DFT results

[HSE06] m-zirconium oxide, zirconium vacancy (VZr), charge -3, spin 1/2, about C1 symmetry, nucleus: Zr with 7 O at 2.06 to 2.28 Å, 4.08 Å from the atom with the most spin (remark: this charge is never the stable one): quadrupole coupling eQVzz/h of ⁹¹Zr = -22.4 MHz, field-gradient asymmetry η = 0.40, net spin on the atom (in its Voronoi cell) = 0.007 electrons, net s spin on the atom (in its PAW sphere) = 0.002 electrons, net p spin on the atom (in its PAW sphere) = 0.001 electrons, net d spin on the atom (in its PAW sphere) = 0.003 electrons
[PBEsol on HSE06 geometries] HfZrO4 (hafnium zirconate) in Pc, oxygen divacancy (VO–VO), polar orthorhombic phase, Hf and Zr in alternate (001) planes, charge -1, spin 1/2, on the O site with 2 Hf and 2 Zr at a mean 2.19 Å and the O site with 2 Hf and 2 Zr at a mean 2.19 Å, about C1 symmetry, nucleus: Zr with 6 O at 2.09 to 2.33 Å, 3.44 Å from the atom with the most spin (remark: not checked against measurements; this charge is never the stable one): quadrupole coupling eQVzz/h of ⁹¹Zr = -20.2 MHz